crystal; case; functional; remark; result
elementary step C2H2* + O* → CHC* + OH* on Rh(111); -; harmonic transition-state theory on r2SCAN+rVV10//rev-vdW-DF2; "the same calculation in rev-vdW-DF2 missed its lab check on barriers; the slab's lower magnetic state isn't used"; "base-10 logarithm of the per-site forward rate constant in s⁻¹ at 200 °C and unit coverages -3.9; base-10 logarithm of the per-site forward rate constant in s⁻¹ at 300 °C and unit coverages -0.8; base-10 logarithm of the per-site forward rate constant in s⁻¹ at 400 °C and unit coverages 1.4; log10(k_rev/s⁻¹) at 300 °C, per site at unit coverages 2.4"
reaction Ru(cymene)(chd)* → Ru(chd)* + cymene* on Ru(0001); chd: 1,3-cyclohexadiene, cymene: p-cymene; harmonic transition-state theory on rev-vdW-DF2; "this method missed its lab check on barriers; the path may rise further; only an estimate, as no saddle converged"; "log₁₀ of the forward rate constant kf (s⁻¹) at 200 °C 2.3; log₁₀ of the forward rate constant kf (s⁻¹) at 300 °C 4.1; log₁₀ of the forward rate constant kf (s⁻¹) at 400 °C 5.4; log10(k_rev/s⁻¹) at 300 °C, per site at unit coverages -19.0; common logarithm of the reaction probability per molecule striking the surface from the gas at 300 °C 0.0"
*Mo(N(CH3)2)4 → *Mo(CH3NCH2)(N(CH3)2)3 + *H over O/Mo(110) (O precoverage 11.4 atoms/nm²); slab area 1.75 × 10⁻¹⁴ cm² per cell; harmonic transition-state theory on optB88-vdW//rev-vdW-DF2; "the same calculation in rev-vdW-DF2 missed its lab check on clean surfaces' barriers; includes a transfer of charge that depends on the cell, and is probably overstated; an adsorbed state may be short-lived; it may split as it lands; the layer has a lower arrangement that the search missed; may be too fast, as any rise to the separated fragments isn't counted"; "log₁₀ of the forward rate constant kf (s⁻¹) at 200 °C 5.4; log₁₀ of the forward rate constant kf (s⁻¹) at 300 °C 6.4; log₁₀ of the forward rate constant kf (s⁻¹) at 400 °C 7.2"
surface reaction CH3C(CH2)OH_ads → CH3C(CH)OH_ads + H_ads on single-crystal Ir(211); -; harmonic transition-state theory on RPBE//rev-vdW-DF2; -; "log₁₀ of the forward rate constant kf (s⁻¹) at 200 °C 12.6; log₁₀ of the forward rate constant kf (s⁻¹) at 300 °C 12.7; log₁₀ of the forward rate constant kf (s⁻¹) at 400 °C 12.9; log10(k_rev/s⁻¹) at 300 °C, per site at unit coverages 6.7; common logarithm of the reaction probability per molecule striking the surface from the gas at 300 °C 0.0"
NH3* dissociation into NH2* and H* on the Si-terminated C49-TiSi2(021) surface (a < c < b); -; harmonic transition-state theory on RPBE//rev-vdW-DF2; -; "log₁₀ of the forward rate constant kf (s⁻¹) at 200 °C 6.6; log₁₀ of the forward rate constant kf (s⁻¹) at 300 °C 7.6; log₁₀ of the forward rate constant kf (s⁻¹) at 400 °C 8.4; log10(k_rev/s⁻¹) at 300 °C, per site at unit coverages -0.8; common logarithm of the reaction probability per molecule striking the surface from the gas at 300 °C -6.7"
elementary step MoBr2(ads) + H(ads) → MoBr(ads) + HBr(ads) on tetragonal MoSi2(112) with Si termination; -; harmonic transition-state theory on rev-vdW-DF2; this method missed its lab check on barriers; "base-10 logarithm of the per-site forward rate constant in s⁻¹ at 200 °C and unit coverages -6.6; base-10 logarithm of the per-site forward rate constant in s⁻¹ at 300 °C and unit coverages -3.1; base-10 logarithm of the per-site forward rate constant in s⁻¹ at 400 °C and unit coverages -0.7; log10(k_rev/s⁻¹) at 300 °C, per site at unit coverages 10.8"
the reaction AlH(CH3)F* → AlH(CH3)* + F* on Al-terminated γ-TiAl(110); -; harmonic transition-state theory on rev-vdW-DF2; this method missed its lab check on barriers; "log₁₀ of the forward rate constant kf (s⁻¹) at 200 °C 7.3; log₁₀ of the forward rate constant kf (s⁻¹) at 300 °C 8.3; log₁₀ of the forward rate constant kf (s⁻¹) at 400 °C 9.0; log10(k_rev/s⁻¹) at 300 °C, per site at unit coverages 11.5; common logarithm of the reaction probability per molecule striking the surface from the gas at 300 °C 0.0"
Cu–CH3 bond cleavage in adsorbed Cu(CH3), giving Cu* + CH3*, on Cu(111); -; harmonic transition-state theory on r2SCAN+rVV10//rev-vdW-DF2; the same calculation in rev-vdW-DF2 missed its lab check on barriers; "log₁₀ of the forward rate constant kf (s⁻¹) at 200 °C 7.0; log₁₀ of the forward rate constant kf (s⁻¹) at 300 °C 7.9; log₁₀ of the forward rate constant kf (s⁻¹) at 400 °C 8.5; log10(k_rev/s⁻¹) at 300 °C, per site at unit coverages 9.6"
elementary step AlClI2* → AlClI* + I* at the Al/Ir-terminated (110) surface of IrAl; -; harmonic transition-state theory on r2SCAN+rVV10//rev-vdW-DF2; the same calculation in rev-vdW-DF2 missed its lab check on barriers; "log₁₀ of the forward rate constant kf (s⁻¹) at 200 °C 12.3; log₁₀ of the forward rate constant kf (s⁻¹) at 300 °C 12.3; log₁₀ of the forward rate constant kf (s⁻¹) at 400 °C 12.3; log10(k_rev/s⁻¹) at 300 °C, per site at unit coverages 11.6; common logarithm of the reaction probability per molecule striking the surface from the gas at 300 °C 0.0"
TaHF4* → TaF4* + H* on the Al-terminated Al3Ta(110) surface; -; harmonic transition-state theory on r2SCAN+rVV10//rev-vdW-DF2; the same calculation in rev-vdW-DF2 missed its lab check on barriers; "log₁₀ of the forward rate constant kf (s⁻¹) at 200 °C 10.1; log₁₀ of the forward rate constant kf (s⁻¹) at 300 °C 10.7; log₁₀ of the forward rate constant kf (s⁻¹) at 400 °C 11.1; log10(k_rev/s⁻¹) at 300 °C, per site at unit coverages 12.8"
surface reaction Si3H8(a) → SiH3SiH2SiH2(a) + H(a) on the Si termination of CoSi2(111) in the presence of 16.1 preadsorbed Si atoms per nm²; slab area 1.12 × 10⁻¹⁴ cm² per cell; harmonic transition-state theory on r2SCAN+rVV10//rev-vdW-DF2; the same calculation in rev-vdW-DF2 missed its lab check on clean surfaces' barriers; "log₁₀ of the forward rate constant kf (s⁻¹) at 200 °C 7.8; log₁₀ of the forward rate constant kf (s⁻¹) at 300 °C 8.6; log₁₀ of the forward rate constant kf (s⁻¹) at 400 °C 9.1; log10(k_rev/s⁻¹) at 300 °C, per site at unit coverages -0.8; common logarithm of the reaction probability per molecule striking the surface from the gas at 300 °C -4.0"